First-principles data

low-density a-InGaZnO4 (ρ = 4.75 g/cm³), O atom (neighbours Ga at 1.84 Å (which has 3 O), Ga at 1.87 Å (4 O), In at 2.34 Å (5 O); 2.59 Å from the defect) at an O vacancy holding two H (charge 0; as two H on metals; the missing O was bonded to 2 In, 1 Ga and 1 Zn; nearest metals In at 2.0 Å, Ga at 2.3 Å, In at 2.5 Å, Zn at 2.5 Å and Zn at 3.4 Å) / LAK on r²SCAN geometries (remark: such values missed their lab check; a learned potential made the glass) / quadrupole coupling C_Q of ¹⁷O 4.90 MHz / field-gradient asymmetry η 0.38